Simulation summary

| compound | space group | functional | result |
|---|---|---|---|
| orthorhombic Ca2Mg2AsS2Cl | Imm2 | PET-MAD-S 1.6 (machine-learned potential) | volume 21.8 Å³ per atom |
| Ta2V4CN2 | C2 | DFT (r2SCAN) | resistivity at 300 K 32.8 μΩ cm |